First-principles data

the gas-phase ion-pair formation e⁻ + TiCl(OEt) → TiCl⁻ + OEt⁺ (rearranged) + e⁻ was studied in r2SCAN-D4//ωB97X-D3(BJ) (remark: not checked against measurements), where its thermodynamic threshold (T = 0 K) equals 10.22 eV.